Within harmonic transition-state theory on RPBE//rev-vdW-DF2, CH3CH_ads → CH2CH_ads + H_ads on aluminum-terminated Ni2Al3(10-11) is found to have a log10(kf/s⁻¹) at 200 °C of 1.6, a log10(kf/s⁻¹) at 300 °C of 3.6, a log10(kf/s⁻¹) at 400 °C of 5.0 and a base-10 logarithm of the per-site reverse rate constant in s⁻¹ at 300 °C and unit coverages of 6.3. cyclo[CCCH2CH2CCHCH2CH2]* → cyclo[CCCH2CH2CCCH2CH2]* + H* on Ir(100) was studied in harmonic transition-state theory on rev-vdW-DF2 (remark: this method missed its lab check on barriers), where its log10(kf/s⁻¹) at 200 °C equals 12.9, its log10(kf/s⁻¹) at 300 °C equals 12.9, its log10(kf/s⁻¹) at 400 °C equals 12.9 and its base-10 logarithm of the per-site reverse rate constant in s⁻¹ at 300 °C and unit coverages equals 6.9. the reaction Rh(EtCp)(chd)* → Rh(cyclo[CH2CHCHCHCHCH])(EtCp)* + H* on Rh(111) precovered with 7.6 O per nm² (1.57 nm² cell, chd: 1,3-cyclohexadiene) was studied in harmonic transition-state theory on rev-vdW-DF2 (remark: this method missed its lab check on clean surfaces' barriers; the layer rearranges into a lower form than its reference; includes a transfer of charge that depends on the cell, and is probably overstated; the layer has a lower arrangement that the search missed; counts from the reactant's rearranged layer; the top may be too high, as its layer is in a higher form than the reactant's; the search may have missed a lower arrangement of the layer; may be too fast, as any rise to the separated fragments isn't counted), where its log10(kf/s⁻¹) at 200 °C equals 10.4, its log10(kf/s⁻¹) at 300 °C equals 10.8 and its log10(kf/s⁻¹) at 400 °C equals 11.0. Within harmonic transition-state theory on optB88-vdW//rev-vdW-DF2, the reaction Ni(EtCp)2* → Ni(EtCp)* + (EtCp)* on Al/Ni-terminated NiAl(110) precovered with 4.9 C2H5 per nm² (1.64 nm² cell) (remark: the same calculation in rev-vdW-DF2 missed its lab check on clean surfaces' barriers; only an estimate, as no saddle converged; may be too fast, as any rise to the separated fragments isn't counted) is found to have a log10(kf/s⁻¹) at 200 °C of -7.0, a log10(kf/s⁻¹) at 300 °C of -3.7, a log10(kf/s⁻¹) at 400 °C of -1.3 and a log10(sr) at 300 °C, with sr the reactive sticking coefficient without blocking by the layer of -12.8. Within harmonic transition-state theory on rev-vdW-DF2, the dissociation of adsorbed CCO into adsorbed C2 and O on O-precovered Mo(321) (18.9 O atoms per nm²) (1.11 nm² cell) (remark: this method missed its lab check on clean surfaces' barriers; the surface itself rearranges; the layer rearranges into a lower form than its reference; an adsorbed state may be short-lived; the layer has a lower arrangement that the search missed; the barrier may be too high, as the path starts above the reactants' lowest state; counts from the reactant's rearranged layer; the top may be too high, as its layer is in a higher form than the reactant's; may include a further rebuilding of the surface) is found to have a log10(kf/s⁻¹) at 200 °C of -24.4, a log10(kf/s⁻¹) at 300 °C of -18.1 and a log10(kf/s⁻¹) at 400 °C of -13.7. the reaction Ru(chd)* + O* → Ru* + cyclo[CH(O)CH2CH2CHCHCH]* on Ru(10-11) (chd: 1,3-cyclohexadiene) was studied in harmonic transition-state theory on r2SCAN+rVV10//rev-vdW-DF2 (remark: the same calculation in rev-vdW-DF2 missed its lab check on barriers; an adsorbate's ring lies on the surface, and has nearly left its metal; the saddle is only one stage's, and another may be higher; DFT didn't follow the whole path), where its 200 °C forward rate constant per site at unit coverages, log10(k/s⁻¹) equals -9.4, its 300 °C forward rate constant per site at unit coverages, log10(k/s⁻¹) equals -5.6 and its 400 °C forward rate constant per site at unit coverages, log10(k/s⁻¹) equals -2.9. the surface reaction CH3F* → CH3* + F* over θ-CuAl2(101) (Al/Cu termination) was studied in harmonic transition-state theory on optB88-vdW//rev-vdW-DF2 (remark: the same calculation in rev-vdW-DF2 missed its lab check on barriers), where its log10(kf/s⁻¹) at 200 °C equals 9.2, its log10(kf/s⁻¹) at 300 °C equals 9.8, its log10(kf/s⁻¹) at 400 °C equals 10.2, its base-10 logarithm of the per-site reverse rate constant in s⁻¹ at 300 °C and unit coverages equals -9.7 and its log10 of the reactive sticking probability at 300 °C equals -2.2. Within harmonic transition-state theory on rev-vdW-DF2, the reaction Ni(CO)4* → Ni(CO)3* + CO* on Ni-terminated δ-Ni2Si(100) (axes b < a < c) precovered with 22.9 Ni per nm² (1.05 nm² cell) (remark: this method missed its lab check on clean surfaces' barriers; it may split as it lands; may be too fast, as any rise to the separated fragments isn't counted) is found to have a log10(kf/s⁻¹) at 200 °C of 12.6, a log10(kf/s⁻¹) at 300 °C of 12.6 and a log10(kf/s⁻¹) at 400 °C of 12.6.